Calculated properties

At the ωB97X-D3(BJ) level, the gas-phase oxidative addition of HF to PtCl2(CO) to form PtHCl2F(CO) (remark: a species has a lower, rearranged form) shows a F-H distance (broken bond, in the product) of 2.57 Å, a F-H Mayer bond order (broken bond, in the product) of 0.03, a Pt-F distance (new bond in the product) of 1.90 Å, a Pt-F Mayer bond order (new bond in the product) of 0.71, a Pt-H distance (new bond in the product) of 1.50 Å and a Pt-H Mayer bond order (new bond in the product) of 0.91.
According to ωB97X-D3(BJ), the formation of SiH2N(CH3)2 and HF from SiH3N(CH3)2 and a free F atom via gas-phase abstraction has a F-H distance (new bond in the second product) of 0.93 Å, a F-H Mayer bond order (new bond in the second product) of 0.97 and a Hirshfeld charge on the F in the second product of -0.22 e.
At the ωB97X-D3(BJ) level, the formation of SiCl(CH2)(CH3)2 and HF from SiCl(CH3)3 and a free F atom via gas-phase abstraction shows a F-H distance (new bond in the second product) of 0.93 Å, a F-H Mayer bond order (new bond in the second product) of 0.97 and a Hirshfeld charge on the F in the second product of -0.22 e.
According to ωB97X-D3(BJ), the transition state of the gas-phase oxidative addition Rh(acac) + HF → RhH(acac)F (triplet path; acac: acetylacetonate) has a F-H distance (breaking bond) of 1.36 Å, a F-H Mayer bond order (breaking bond) of 0.31, a Rh-F distance (forming bond) of 2.06 Å, a Rh-F Mayer bond order (forming bond) of 0.44, a Rh-H distance (forming bond) of 1.56 Å and a Rh-H Mayer bond order (forming bond) of 0.67.